DFT results

trigonal Ga$_{6}$As$_{5}$Sb [#156] by PET-MAD-S 1.6 (machine-learned potential) → bulk modulus 61 GPa
tetragonal LuAu$_{4}$ [#139] by PBEsol → bulk modulus 135 GPa
tetragonal BeHgMg2Te4 [P-42m] by PBEsol → bulk modulus 42 GPa
Hf2ZrSSe5 [Cm] by PET-OMAD-S+D3(BJ) (machine-learned potential) → bulk modulus 44 GPa
In4P3Sb [P3m1] by MACE-MPA-0 (machine-learned potential) → bulk modulus 56 GPa
Ba2PtO4 [Cmmm] by PBEsol → bulk modulus 90 GPa
orthorhombic NiSnIn [#74] by SevenNet-0 (machine-learned potential) → bulk modulus 87 GPa
trigonal Cd$_{2}$HgZn$_{3}$Se$_{6}$ [#156] by PET-OMat-S (machine-learned potential) → bulk modulus 48 GPa
Zr3PtCu2Al3 [P-62m] by EAM (force field) (remark: doubtful: it relaxed to a cell whose proportions differ from the given one's by over 8%) → bulk modulus 112 GPa
monoclinic ordered PbCdS$_{1.5}$Te$_{0.5}$ [#6] by PBEsol → bulk modulus 35 GPa
ilmenite-type magnesium metastannate by r2SCAN → bulk modulus 162 GPa
orthorhombic LaGdLu$_{2}$Co$_{4}$Si$_{4}$ [#44] by PBEsol → bulk modulus 83 GPa
monoclinic TiWC [#8] by PET-OMAD-S (machine-learned potential) → bulk modulus 249 GPa
Pb4Sn2S3Se3 [C2/m] by MACE-MPA-0 (machine-learned potential) → bulk modulus 47 GPa
tetragonal Ta$_{2}$W$_{2}$Al [#139] by PBEsol → bulk modulus 220 GPa
Ta3Cr5 [P4/mmm] by PET-OMat-S (machine-learned potential) → bulk modulus 217 GPa
Au2In5Sn3 [P1] by PET-OMat-S (machine-learned potential) → bulk modulus 45 GPa
tetragonal Hf$_{2}$MoAu [#123] by PET-MAD-S 1.6 (machine-learned potential) → bulk modulus 139 GPa
monoclinic In$_{3}$PAsSb [#8] by r2SCAN → bulk modulus 55 GPa
CuGeSb [P213] by PET-OMAD-S (machine-learned potential) → bulk modulus 84 GPa
Na2CaCl4 [Cmmm] by PET-OMat-S (machine-learned potential) → bulk modulus 15 GPa
rhombohedral LuRhF$_{6}$ [#148] by r2SCAN → bulk modulus 20 GPa
hexagonal Zr$_{5}$NbC$_{2}$N$_{4}$ [#187] by PBEsol → bulk modulus 260 GPa
orthorhombic Ru$_{5}$Ag$_{3}$ [#38] by MACE-MPA-0 (machine-learned potential) → bulk modulus 128 GPa